Computed values

formula; space group; case; functional; Voronoi spin population of the atom [electrons]
4H-SiC; P63mc; Mg on Si's site next to interstitial F, 4H polytype, charge 0, spin 1/2, on the quasi-cubic site of Si, about Cs symmetry, nucleus: Si with 4 C at 1.85 to 1.90 Å, 1.85 Å from the atom with the most spin, mean of 2 alike; PBEsol on HSE06 geometries; 0.004
monoclinic HfO2; P21/c; C on O's site next to Y on Hf's site, charge +2, spin 1/2, on the O site with 3 Hf at a mean 2.08 Å, about C1 symmetry, nucleus: Hf with 6 O at 2.06 to 2.22 Å and 1 C at 2.30 Å, 2.3 Å from the atom with the most spin; r²SCAN on HSE06 geometries; 0.096